HSE06 predicts that Li$_{3}$GdB$_{2}$O$_{6}$ in #14 has a theoretical energy gap of 6.82 eV. HSE06 predicts that Pd$_{5}$Mg$_{2}$GeSi$_{2}$ in #127 has a theoretical energy gap of 0.00 eV. HSE06 gives UCe$_{2}$O$_{6}$ in #164 a theoretical energy gap of 0.24 eV. HSE06 gives U$_{2}$PaTl$_{2}$S$_{6}$ in #12 a theoretical energy gap of 1.10 eV. r2SCAN gives FeRhPt2 in I4/mmm a theoretical energy gap of 0.00 eV. HSE06 predicts that PaRbS$_{2}$ in #166 has a theoretical energy gap of 0.00 eV. HSE06 gives Eu3FeO6 in Cmc21 a theoretical energy gap of 3.19 eV. r²SCAN+rVV10 predicts that La6ScTe8 in R-3 has a theoretical energy gap of 0.00 eV. r2SCAN predicts that PuZnPN in R-3m has a theoretical energy gap of 0.00 eV. r²SCAN+rVV10 predicts that Bi$_{3}$In$_{2}$Sr$_{2}$ in #12 has a theoretical energy gap of 0.00 eV. HSE06 predicts that IrTlIO$_{6}$ in #149 has a theoretical energy gap of 1.54 eV. r2SCAN predicts that ordered Sr$_{0.5}$Ca$_{0.5}$Pd$_{2}$Sn in #187 has a theoretical energy gap of 0.00 eV. HSE06 gives CaNiGeSi in Cmcm a theoretical energy gap of 0.00 eV. HSE06 predicts that C$_{15}$H$_{19}$NO$_{5}$ in #2 has a theoretical energy gap of 3.63 eV. r²SCAN+rVV10 predicts that C19H17N3 in P-1 has a theoretical energy gap of 1.96 eV. r²SCAN+rVV10 predicts that NbIn$_{2}$Cl$_{4}$F$_{2}$ in #12 has a theoretical energy gap of 1.14 eV. HSE06 predicts that NaRhC$_{2}$O$_{6}$ in #148 has a theoretical energy gap of 3.91 eV. r2SCAN predicts that PtPd$_{4}$Fe$_{3}$ in #51 has a theoretical energy gap of 0.00 eV. r²SCAN+rVV10 predicts that K6InSb3 in P1 has a theoretical energy gap of 1.08 eV. HSE06 gives EuIr2GeSi in I4mm a theoretical energy gap of 0.00 eV. r²SCAN+rVV10 gives FeFrSe$_{2}$ in #15 a theoretical energy gap of 1.17 eV. HSE06 predicts that MnMg$_{6}$S$_{8}$ in #225 has a theoretical energy gap of 1.34 eV. HSE06 gives CoNb3Te6 in P6322 a theoretical energy gap of 0.00 eV. HSE06 predicts that PdMn$_{4}$S$_{8}$ in #12 has a theoretical energy gap of 0.00 eV.